First-principles data

According to rVV10, C₈H₉N₃O₂Se₂ (#2) has a bulk elastic modulus of 15 GPa.

At the BEEF-vdW level, MnNaRb₂H₆ (#164) shows a bulk elastic modulus of 13 GPa.

At the PBEsol level, NbBi₂LiO₆ (#14) shows a bulk elastic modulus of 97 GPa.

According to MACE-MPA-0 (machine-learned potential), InTi₄N₃ (#194) has a bulk elastic modulus of 196 GPa.

At the PET-OMAD-S (machine-learned potential) level, Cu₂SiSe₃ (#8) (50% unlike-species pairs, Cm ordering) shows a bulk elastic modulus of 68 GPa.

According to PET-OMat-S (machine-learned potential), HgZnSi₂P₄ (#82) has a bulk elastic modulus of 78 GPa.

At the PBEsol level, LN-type zinc tin trioxide shows a bulk elastic modulus of 183 GPa.

At the MACE-MPA-0 (machine-learned potential) level, Ir₄BSi (#12) shows a bulk elastic modulus of 244 GPa.

According to r2SCAN, GaIn₄P₄Sb (#44) has a bulk elastic modulus of 65 GPa.

At the PBEsol level, Ga₂NP (#31) shows a bulk elastic modulus of 115 GPa.

According to PET-OMat-S (machine-learned potential), Cu₂BaP₂ (#139) has a bulk elastic modulus of 65 GPa.

At the SevenNet-0 (machine-learned potential) level, NbHfO₄ (#119) shows a bulk elastic modulus of 155 GPa.

At the EAM (force field) level, NiFe₇ (#47) shows a bulk elastic modulus of 164 GPa.

At the SevenNet-0 (machine-learned potential) level, NbTaAsP (#8) shows a bulk elastic modulus of 166 GPa.

At the rVV10 level, BiSc₂SbTe₆ (#8) shows a bulk elastic modulus of 34 GPa.

At the PBEsol level, Zn6TeS5 (P31m) shows a bulk elastic modulus of 72 GPa.